formula	symmetry	method	calculated Eg^dir [eV]
Ba2RhVO6	Fm-3m	PBE0-1/3	3.434